Simulation summary

compound & symmetry & case & theory & surface formation energy [J m-2] \\
\hline
Mn3NbHfGe & P63mc & (11-22) facet & DFT-r2SCAN & 1.94 \\